crystal; space group; case; measured; method; shear modulus [GPa]; E [GPa]
CoVO4; Cmcm; -; -; r2SCAN+U; 73; 183
Ce1 N4 Zr2; Pnma; -; -; r²SCAN; 94; 241
copper molybdate-III; -; -; -; r2SCAN+U; 54; 138
N5 Ta2 Y5; I4/mmm; -; -; r²SCAN; 106; 262
Al3 As4 Ga1 Ge4 O24; Pmm2; -; -; r2SCAN+rVV10; 153; 381
MgAl7Sb8; F-43m; -; -; r²SCAN; 18; 49
TlAg2InS4; I-4; -; -; r2SCAN+rVV10; 12; 35
Ba6 In4 Mg19; P1; -; -; r²SCAN; 23; 55
Bi2 Mg5 Se2; I-42d; -; -; r2SCAN+rVV10; 17; 46
LiAlSnF8; P-1; -; -; r²SCAN; 16; 36
lanthanum hexaboride (LaB6); Pm-3m; -; Young's modulus = 478.56 GPa (293 K); r²SCAN; 140; 334
Ta6B4C5; C2/m; no spin; -; r²SCAN; 218; 533
C5 Ti1 W4; P6_3/mmc; -; -; r²SCAN; 276; 664
As4 Si1 Sn1 Zn2; I-4; -; -; r2SCAN+rVV10; 41; 103
Ca1 Lu2 S5 Se1 Zr1; Cm; -; -; r2SCAN+rVV10; 32; 78
monoclinic indium monoselenide; -; -; -; r2SCAN+rVV10; 18; 46
Ni1 Pt6 Sc1; Fm-3m; -; -; r²SCAN; 88; 234
Cs1 Sc9 Se12; P31m; -; -; r²SCAN; 17; 42
Cr1 Mg1 Ni1 O4; P4_122; -; -; r2SCAN+U; 67; 180
Hf2 O9 V2; Cmce; -; -; r²SCAN; 54; 144
RuIr2Ge7; I4/mmm; -; -; r²SCAN; 78; 202
Al1 Li1 Mg2 S1 Se2 Te1; R-3m; -; -; r²SCAN; 19; 49
Cs2 Cu6 P5; I4/mmm; -; -; r²SCAN; 26; 66
Hf5 N8 Rb1 Zr2; P-6m2; -; -; r²SCAN; 125; 312
Fe9 Ga1 Ge2; P6_3/mmc; -; -; r²SCAN; 50; 134
O12 Re1 Ti5; P-1; -; -; r2SCAN+U; 72; 191
Li3TlGa2O6; Pc; -; -; r2SCAN+rVV10; 32; 85
Cu1 Sc1 Sn1; F-43m; -; -; r²SCAN; 61; 151
dinickel boride (Ni2B); Fm-3m; -; -; r²SCAN; 83; 223
Ti8Nb3SbO26; P1; -; -; r²SCAN; 86; 217
Al1 N1 O1 Zn1; Pca2_1; -; -; r²SCAN; 82; 213
BaAuC6; Pmm2; -; -; r2SCAN+rVV10; 66; 164